Calculations on the gas-phase ligand exchange Si(CH3)4 + BH3 → SiH(CH3)3 + BH2CH3 with transition-state theory with Eckart tunneling on PW6B95-D3(BJ)//ωB97X-D3(BJ) (remark: not checked against measurements) yield a log₁₀ of the rate coefficient in cm³ molecule⁻¹ s⁻¹ at 100 °C in the high-pressure limit of -19.8, a log₁₀ of the rate coefficient in cm³ molecule⁻¹ s⁻¹ at 200 °C in the high-pressure limit of -18.4, a log₁₀ of the rate coefficient in cm³ molecule⁻¹ s⁻¹ at 300 °C in the high-pressure limit of -17.5 and a log₁₀ of the rate coefficient in cm³ molecule⁻¹ s⁻¹ at 400 °C in the high-pressure limit of -16.9.
With transition-state theory with Eckart tunneling on PBE0-D3(BJ)//ωB97X-D3(BJ), we obtain for the gas-phase reaction HfCl4 + Si(NH2)4 → Hf(NHSi(NH2)3)Cl3 + HCl (second reactant: a molecular model of an amino group; surface modeled: silicon nitride) (remark: not checked against measurements; the pair has a much lower bound form, so the molecule may stay on the site instead; another of the model's groups binds in the highest saddle, which may lie too low; overstated, as the saddle lies below the reactants; the pair may be trapped as a complex) a log₁₀ of the rate coefficient in cm³ molecule⁻¹ s⁻¹ at 100 °C in the high-pressure limit of -12.4, a log₁₀ of the rate coefficient in cm³ molecule⁻¹ s⁻¹ at 200 °C in the high-pressure limit of -13.0, a log₁₀ of the rate coefficient in cm³ molecule⁻¹ s⁻¹ at 300 °C in the high-pressure limit of -13.4 and a log₁₀ of the rate coefficient in cm³ molecule⁻¹ s⁻¹ at 400 °C in the high-pressure limit of -13.6.
With transition-state theory with Eckart tunneling on r2SCAN-D4//ωB97X-D3(BJ), we obtain for the homogeneous gas reaction in which MoO<sub>2</sub>Cl<sub>2</sub> and Si<sub>2</sub>H<sub>6</sub> swap ligands to yield MoH(O)<sub>2</sub>Cl and SiH<sub>3</sub>SiH<sub>2</sub>Cl (remark: not checked against measurements) a log₁₀ of the rate coefficient in cm³ molecule⁻¹ s⁻¹ at 100 °C in the high-pressure limit of -29.6, a log₁₀ of the rate coefficient in cm³ molecule⁻¹ s⁻¹ at 200 °C in the high-pressure limit of -26.4, a log₁₀ of the rate coefficient in cm³ molecule⁻¹ s⁻¹ at 300 °C in the high-pressure limit of -24.3 and a log₁₀ of the rate coefficient in cm³ molecule⁻¹ s⁻¹ at 400 °C in the high-pressure limit of -22.7.
Calculations on the gas-phase protolysis Al(CH3)3 + HCOOH → Al(HCOO)(CH3)2 + CH4 with transition-state theory with Eckart tunneling on PW6B95-D3(BJ)//ωB97X-D3(BJ) (remark: the same calculation in ωB97M-V missed its lab check on rates; in ωB97M-V at 300 °C it's limited by collisions, so only an upper bound; overstated, as the saddle lies below the reactants) yield a log₁₀ of the rate coefficient in cm³ molecule⁻¹ s⁻¹ at 100 °C in the high-pressure limit of -9.4, a log₁₀ of the rate coefficient in cm³ molecule⁻¹ s⁻¹ at 200 °C in the high-pressure limit of -9.3, a log₁₀ of the rate coefficient in cm³ molecule⁻¹ s⁻¹ at 300 °C in the high-pressure limit of -9.3 and a log₁₀ of the rate coefficient in cm³ molecule⁻¹ s⁻¹ at 400 °C in the high-pressure limit of -9.6.
Calculations on the gas-phase oxidative addition Ru(CO)3 + N2H4 → Ru(NH2)2(CO)3 with transition-state theory with Eckart tunneling on ωB97M-V//ωB97X-D3(BJ) (remark: this method missed its lab check on rates; spin-contaminated; a lower saddle may exist; may be far slower at low pressure) yield a log₁₀ of the rate coefficient in cm³ molecule⁻¹ s⁻¹ at 100 °C in the high-pressure limit of -15.7, a log₁₀ of the rate coefficient in cm³ molecule⁻¹ s⁻¹ at 200 °C in the high-pressure limit of -15.5, a log₁₀ of the rate coefficient in cm³ molecule⁻¹ s⁻¹ at 300 °C in the high-pressure limit of -15.4 and a log₁₀ of the rate coefficient in cm³ molecule⁻¹ s⁻¹ at 400 °C in the high-pressure limit of -15.2.
Calculations on the abstraction WOF<sub>4</sub>(g) + H(g) → WOF<sub>3</sub>(g) + HF(g) with transition-state theory with Eckart tunneling on ωB97M-V//ωB97X-D3(BJ) (remark: not checked against measurements; strong spin-orbit coupling is left out) yield a log₁₀ of the rate coefficient in cm³ molecule⁻¹ s⁻¹ at 100 °C in the high-pressure limit of -18.9, a log₁₀ of the rate coefficient in cm³ molecule⁻¹ s⁻¹ at 200 °C in the high-pressure limit of -17.6, a log₁₀ of the rate coefficient in cm³ molecule⁻¹ s⁻¹ at 300 °C in the high-pressure limit of -16.5 and a log₁₀ of the rate coefficient in cm³ molecule⁻¹ s⁻¹ at 400 °C in the high-pressure limit of -15.6.
With transition-state theory with Eckart tunneling on ωB97M-V//ωB97X-D3(BJ), we obtain for the homogeneous gas reaction in which SiH(CH<sub>3</sub>)<sub>3</sub> and Al(CH<sub>3</sub>)<sub>3</sub> swap ligands to yield Si(CH<sub>3</sub>)<sub>4</sub> and AlH(CH<sub>3</sub>)<sub>2</sub> (remark: not checked against measurements) a log₁₀ of the rate coefficient in cm³ molecule⁻¹ s⁻¹ at 100 °C in the high-pressure limit of -28.8, a log₁₀ of the rate coefficient in cm³ molecule⁻¹ s⁻¹ at 200 °C in the high-pressure limit of -25.9, a log₁₀ of the rate coefficient in cm³ molecule⁻¹ s⁻¹ at 300 °C in the high-pressure limit of -24.0 and a log₁₀ of the rate coefficient in cm³ molecule⁻¹ s⁻¹ at 400 °C in the high-pressure limit of -22.6.
Calculations on the gas-phase reaction CH3C(O)OH + Si(OCH3)(OSiH3)3 → CH3OH + Si(OSiH3)3(OC(O)(CH3)) (second reactant: a molecular model of a methoxy group; surface modeled: silica) with transition-state theory with Eckart tunneling on r2SCAN-D4//ωB97X-D3(BJ) (remark: not checked against measurements) yield a log₁₀ of the rate coefficient in cm³ molecule⁻¹ s⁻¹ at 100 °C in the high-pressure limit of -20.8, a log₁₀ of the rate coefficient in cm³ molecule⁻¹ s⁻¹ at 200 °C in the high-pressure limit of -20.1, a log₁₀ of the rate coefficient in cm³ molecule⁻¹ s⁻¹ at 300 °C in the high-pressure limit of -19.5 and a log₁₀ of the rate coefficient in cm³ molecule⁻¹ s⁻¹ at 400 °C in the high-pressure limit of -19.1.
With transition-state theory with Eckart tunneling on ωB97M-V//ωB97X-D3(BJ), we obtain for the gas-phase reaction CH3C(O)OH + SiCl(OSiH3)3 → HCl + Si(OSiH3)3(OC(O)(CH3)) (second reactant: a molecular model of a chloride; surface modeled: silica) (remark: not checked against measurements) a log₁₀ of the rate coefficient in cm³ molecule⁻¹ s⁻¹ at 100 °C in the high-pressure limit of -26.5, a log₁₀ of the rate coefficient in cm³ molecule⁻¹ s⁻¹ at 200 °C in the high-pressure limit of -24.4, a log₁₀ of the rate coefficient in cm³ molecule⁻¹ s⁻¹ at 300 °C in the high-pressure limit of -23.0 and a log₁₀ of the rate coefficient in cm³ molecule⁻¹ s⁻¹ at 400 °C in the high-pressure limit of -22.0.
With transition-state theory with Eckart tunneling on PW6B95-D3(BJ)//ωB97X-D3(BJ), we obtain for the homogeneous gas reaction in which Rh(CH<sub>2</sub>CHCH<sub>2</sub>)<sub>3</sub> and Al(CH<sub>3</sub>)<sub>3</sub> swap ligands to yield Rh(CH<sub>2</sub>CHCH<sub>2</sub>)<sub>2</sub>(CH<sub>3</sub>) and Al(CH<sub>2</sub>CHCH<sub>2</sub>)(CH<sub>3</sub>)<sub>2</sub> (remark: not checked against measurements; part of the path wasn't followed, so the barrier may be higher; a lower saddle may exist) a log₁₀ of the rate coefficient in cm³ molecule⁻¹ s⁻¹ at 100 °C in the high-pressure limit of -24.0, a log₁₀ of the rate coefficient in cm³ molecule⁻¹ s⁻¹ at 200 °C in the high-pressure limit of -22.4, a log₁₀ of the rate coefficient in cm³ molecule⁻¹ s⁻¹ at 300 °C in the high-pressure limit of -21.4 and a log₁₀ of the rate coefficient in cm³ molecule⁻¹ s⁻¹ at 400 °C in the high-pressure limit of -20.6.
Calculations on the homogeneous gas reaction in which SnCl<sub>4</sub> and Al(C<sub>2</sub>H<sub>5</sub>)<sub>3</sub> swap ligands to yield Sn(C<sub>2</sub>H<sub>5</sub>)Cl<sub>3</sub> and Al(C<sub>2</sub>H<sub>5</sub>)<sub>2</sub>Cl with transition-state theory with Eckart tunneling on ωB97M-V//ωB97X-D3(BJ) (remark: not checked against measurements; overstated, as the saddle lies below the reactants) yield a log₁₀ of the rate coefficient in cm³ molecule⁻¹ s⁻¹ at 100 °C in the high-pressure limit of -14.2, a log₁₀ of the rate coefficient in cm³ molecule⁻¹ s⁻¹ at 200 °C in the high-pressure limit of -14.5, a log₁₀ of the rate coefficient in cm³ molecule⁻¹ s⁻¹ at 300 °C in the high-pressure limit of -14.6 and a log₁₀ of the rate coefficient in cm³ molecule⁻¹ s⁻¹ at 400 °C in the high-pressure limit of -14.7.
Calculations on the gas-phase ligand exchange MoCp(CO)2(NO) + AlCl3 → MoCl(CO)2(NO) + AlCpCl2 with transition-state theory with Eckart tunneling on PW6B95-D3(BJ)//ωB97X-D3(BJ) (remark: not checked against measurements; in ωB97M-V at 300 °C it's limited by the products' separation, so only an upper bound) yield a log₁₀ of the rate coefficient in cm³ molecule⁻¹ s⁻¹ at 100 °C in the high-pressure limit of -28.3, a log₁₀ of the rate coefficient in cm³ molecule⁻¹ s⁻¹ at 200 °C in the high-pressure limit of -24.0, a log₁₀ of the rate coefficient in cm³ molecule⁻¹ s⁻¹ at 300 °C in the high-pressure limit of -21.2 and a log₁₀ of the rate coefficient in cm³ molecule⁻¹ s⁻¹ at 400 °C in the high-pressure limit of -19.2.